[PBEsol on HSE06 geometries] ZB GaAs, pair made of gallium on the arsenic site and a nitrogen substitutional on arsenic, defect charge -1, electron spin 1/2, point symmetry ~C1: sum of As atomic spin populations = 0.44 electrons, sum of Ga atomic spin populations = 0.56 electrons, sum of N atomic spin populations = 0.00 electrons